Simulation summary

Task: estimate the binary-encounter-Bethe (BEB) theory on G0W0 levels//ωB97X-D3(BJ) result for gaseous Pt(CO)3(NH3) (name: amminetricarbonylplatinum) (remark: not checked against measurements).
Answer: peak total electron-impact ionization cross section 19.9 Å² and electron energy at the peak of the ionization cross section 82 eV

Task: estimate the binary-encounter-Bethe (BEB) theory on G0W0 levels//ωB97X-D3(BJ) result for gaseous WO2(OH) (name: hydroxodioxotungsten) (remark: not checked against measurements).
Answer: peak total electron-impact ionization cross section 9.72 Å² and electron energy at the peak of the ionization cross section 90 eV

Q: What does binary-encounter-Bethe (BEB) theory on G0W0 levels//ωB97X-D3(BJ) give for gaseous GaCl2(OSiH3) (name: dichloro(siloxo)gallium) (remark: this method missed its lab check)?
A: The peak total electron-impact ionization cross section is 14.5 Å².

Q: What does binary-encounter-Bethe (BEB) theory on Hartree-Fock orbitals with an ωB97M-V threshold give for gaseous ClO3F (name: fluorotrioxochlorine) (remark: this method missed its lab check)?
A: The peak total electron-impact ionization cross section is 6.41 Å².

Task: estimate the binary-encounter-Bethe (BEB) theory on Hartree-Fock orbitals with an ωB97M-V threshold result for gaseous ScCl2(NEt2) (name: dichloro(diethylamido)scandium) (remark: not checked against measurements).
Answer: peak total electron-impact ionization cross section 21.7 Å² and electron energy at the peak of the ionization cross section 74 eV

Q: What does binary-encounter-Bethe (BEB) theory on Hartree-Fock orbitals with an ωB97M-V threshold give for gaseous AlMe3(NCMe) (name: (acetonitrile)trimethylaluminium) (remark: this method missed its lab check)?
A: The peak total electron-impact ionization cross section is 19.1 Å².

Task: estimate the binary-encounter-Bethe (BEB) theory on Hartree-Fock orbitals with an ωB97M-V threshold result for gaseous MnCp(CO)2(N2) (name: dicarbonyl(cyclopentadienyl)(dinitrogen)manganese) (remark: not checked against measurements).
Answer: peak total electron-impact ionization cross section 21.3 Å² and electron energy at the peak of the ionization cross section 90 eV

Q: What does binary-encounter-Bethe (BEB) theory on G0W0 levels//ωB97X-D3(BJ) give for gaseous InEt2 (name: diethylindium) (remark: this method missed its lab check)?
A: The peak total electron-impact ionization cross section is 17.7 Å².

Task: estimate the binary-encounter-Bethe (BEB) theory on G0W0 levels//ωB97X-D3(BJ) result for gaseous GaHI (name: hydridoiodogallium) (remark: this method missed its lab check).
Answer: peak total electron-impact ionization cross section 9.64 Å²

Task: estimate the binary-encounter-Bethe (BEB) theory on G0W0 levels//ωB97X-D3(BJ) result for gaseous WCl5(SMe2) (name: pentachloro(dimethyl sulfide)tungsten) (remark: not checked against measurements).
Answer: peak total electron-impact ionization cross section 33.0 Å² and electron energy at the peak of the ionization cross section 68 eV

Q: What does binary-encounter-Bethe (BEB) theory on G0W0 levels//ωB97X-D3(BJ) give for gaseous SiFBrI2 (name: bromofluorodiiodosilane) (remark: this method missed its lab check)?
A: The peak total electron-impact ionization cross section is 18.1 Å².

Q: What does binary-encounter-Bethe (BEB) theory on G0W0 levels//ωB97X-D3(BJ) give for gaseous AgI (name: silver monoiodide) (remark: not checked against measurements)?
A: The peak total electron-impact ionization cross section is 11.8 Å² and the electron energy at the peak of the ionization cross section is 59 eV.

Q: What does binary-encounter-Bethe (BEB) theory on Hartree-Fock orbitals with an ωB97M-V threshold give for gaseous Si(NH3) (name: amminesilicon) (remark: this method missed its lab check)?
A: The peak total electron-impact ionization cross section is 8.67 Å².

Task: estimate the binary-encounter-Bethe (BEB) theory on Hartree-Fock orbitals with an ωB97M-V threshold result for gaseous SiH3Ph (name: phenylsilane) (remark: this method missed its lab check).
Answer: peak total electron-impact ionization cross section 16.5 Å²

Q: What does binary-encounter-Bethe (BEB) theory on Hartree-Fock orbitals with an ωB97M-V threshold give for gaseous CBr2I2 (name: dibromodiiodomethane) (remark: this method missed its lab check)?
A: The peak total electron-impact ionization cross section is 19.4 Å².

Task: estimate the binary-encounter-Bethe (BEB) theory on Hartree-Fock orbitals with an ωB97M-V threshold result for gaseous Zn(OSiMe3)2 (name: bis(trimethylsiloxo)zinc) (remark: this method missed its lab check).
Answer: peak total electron-impact ionization cross section 27.9 Å²

Task: estimate the binary-encounter-Bethe (BEB) theory on Hartree-Fock orbitals with an ωB97M-V threshold result for gaseous GeMe2F (name: fluorodimethylgermanium) (remark: this method missed its lab check).
Answer: peak total electron-impact ionization cross section 9.69 Å²

Task: estimate the binary-encounter-Bethe (BEB) theory on Hartree-Fock orbitals with an ωB97M-V threshold result for gaseous SbCl2(NiPr2) (name: dichloro(diisopropylamido)antimony) (remark: this method missed its lab check).
Answer: peak total electron-impact ionization cross section 27.6 Å²

Q: What does binary-encounter-Bethe (BEB) theory on Hartree-Fock orbitals with an ωB97M-V threshold give for gaseous SnMe3(SiMe3) (name: trimethyl(trimethylsilyl)tin) (remark: this method missed its lab check)?
A: The peak total electron-impact ionization cross section is 25.1 Å².

Task: estimate the binary-encounter-Bethe (BEB) theory on G0W0 levels//ωB97X-D3(BJ) result for gaseous Sn(OH) (name: hydroxotin) (remark: this method missed its lab check).
Answer: peak total electron-impact ionization cross section 6.73 Å²

Task: estimate the binary-encounter-Bethe (BEB) theory on G0W0 levels//ωB97X-D3(BJ) result for gaseous BF3 (name: boron trifluoride) (remark: this method missed its lab check).
Answer: peak total electron-impact ionization cross section 4.78 Å²

Q: What does binary-encounter-Bethe (BEB) theory on G0W0 levels//ωB97X-D3(BJ) give for gaseous Nb(NMe2)4 (name: tetrakis(dimethylamido)niobium) (remark: not checked against measurements)?
A: The peak total electron-impact ionization cross section is 42.5 Å² and the electron energy at the peak of the ionization cross section is 71 eV.

Q: What does binary-encounter-Bethe (BEB) theory on Hartree-Fock orbitals with an ωB97M-V threshold give for gaseous In(Me-amd) (name: (N,N'-dimethylacetamidinato)indium) (remark: this method missed its lab check)?
A: The peak total electron-impact ionization cross section is 18.9 Å².

Task: estimate the binary-encounter-Bethe (BEB) theory on Hartree-Fock orbitals with an ωB97M-V threshold result for gaseous ZnCl(dmae) (name: chloro(2-dimethylaminoethoxo)zinc) (remark: this method missed its lab check).
Answer: peak total electron-impact ionization cross section 18.8 Å²